First-principles data

Q: What does r2SCAN meta-GGA give for CeRu4B4 (I4_1/acd)?
A: The reflectivity for light of wavelength 450 nm is 55 %, the reflectivity for light of wavelength 550 nm is 58 %, the reflectivity for light of wavelength 633 nm is 59 % and the reflectivity for light of wavelength 650 nm is 59 %.

Q: What does r2SCAN meta-GGA give for ScZr2Rh5 (Pbam)?
A: The reflectivity for light of wavelength 450 nm is 50 %, the reflectivity for light of wavelength 550 nm is 52 %, the reflectivity for light of wavelength 633 nm is 55 % and the reflectivity for light of wavelength 650 nm is 55 %.

Q: What does r2SCAN+rVV10 give for AgBiSbS4 (Imma)?
A: The reflectivity for light of wavelength 450 nm is 39 %, the reflectivity for light of wavelength 550 nm is 33 %, the reflectivity for light of wavelength 633 nm is 31 % and the reflectivity for light of wavelength 650 nm is 31 %.

Task: estimate the r2SCAN meta-GGA result for BaZn3Al3 (P2_1/m).
Answer: reflectivity for light of wavelength 450 nm 67 %, reflectivity for light of wavelength 550 nm 66 %, reflectivity for light of wavelength 633 nm 65 % and reflectivity for light of wavelength 650 nm 65 %

Q: What does r2SCAN meta-GGA give for Sc3Ru (Immm)?
A: The reflectivity for light of wavelength 450 nm is 47 %, the reflectivity for light of wavelength 550 nm is 49 %, the reflectivity for light of wavelength 633 nm is 45 % and the reflectivity for light of wavelength 650 nm is 46 %.

Task: estimate the r2SCAN meta-GGA result for Y2Ni3B6 (Cmmm).
Answer: reflectivity for light of wavelength 450 nm 47 %, reflectivity for light of wavelength 550 nm 50 %, reflectivity for light of wavelength 633 nm 58 % and reflectivity for light of wavelength 650 nm 58 %

Task: estimate the r2SCAN meta-GGA result for SrCaAuGa (Amm2).
Answer: reflectivity for light of wavelength 450 nm 41 %, reflectivity for light of wavelength 550 nm 59 %, reflectivity for light of wavelength 633 nm 65 % and reflectivity for light of wavelength 650 nm 65 %

Task: estimate the r2SCAN meta-GGA result for LaScGa2Al2 (P-3m1).
Answer: reflectivity for light of wavelength 450 nm 52 %, reflectivity for light of wavelength 550 nm 55 %, reflectivity for light of wavelength 633 nm 55 % and reflectivity for light of wavelength 650 nm 56 %

Task: estimate the r2SCAN meta-GGA result for TiTa2W (Fm-3m).
Answer: reflectivity for light of wavelength 450 nm 45 %, reflectivity for light of wavelength 550 nm 42 %, reflectivity for light of wavelength 633 nm 47 % and reflectivity for light of wavelength 650 nm 49 %

Q: What does r2SCAN+rVV10 give for anti-Th3P4-type Nd4Sb3?
A: The reflectivity for light of wavelength 450 nm is 38 %, the reflectivity for light of wavelength 550 nm is 34 %, the reflectivity for light of wavelength 633 nm is 37 % and the reflectivity for light of wavelength 650 nm is 38 %.

Q: What does r2SCAN meta-GGA give for Li2CeFeH8 (P2/m)?
A: The reflectivity for light of wavelength 450 nm is 21 %, the reflectivity for light of wavelength 550 nm is 18 %, the reflectivity for light of wavelength 633 nm is 20 % and the reflectivity for light of wavelength 650 nm is 20 %.

Q: What does r2SCAN meta-GGA give for Y3Ni4Sn4 (Immm)?
A: The reflectivity for light of wavelength 450 nm is 37 %, the reflectivity for light of wavelength 550 nm is 39 %, the reflectivity for light of wavelength 633 nm is 52 % and the reflectivity for light of wavelength 650 nm is 52 %.

Task: estimate the r2SCAN meta-GGA result for LaCuGa (C2/m).
Answer: reflectivity for light of wavelength 450 nm 55 %, reflectivity for light of wavelength 550 nm 54 %, reflectivity for light of wavelength 633 nm 53 % and reflectivity for light of wavelength 650 nm 52 %

Q: What does r2SCAN meta-GGA give for MgTiCo4 (F-43m)?
A: The reflectivity for light of wavelength 450 nm is 60 %, the reflectivity for light of wavelength 550 nm is 57 %, the reflectivity for light of wavelength 633 nm is 61 % and the reflectivity for light of wavelength 650 nm is 63 %.

Q: What does r2SCAN meta-GGA give for BaZn2Ga6 (P4/mmm)?
A: The reflectivity for light of wavelength 450 nm is 77 %, the reflectivity for light of wavelength 550 nm is 75 %, the reflectivity for light of wavelength 633 nm is 73 % and the reflectivity for light of wavelength 650 nm is 73 %.

Task: estimate the r2SCAN meta-GGA result for ScRhInAl4 (P4/mmm).
Answer: reflectivity for light of wavelength 450 nm 46 %, reflectivity for light of wavelength 550 nm 52 %, reflectivity for light of wavelength 633 nm 49 % and reflectivity for light of wavelength 650 nm 50 %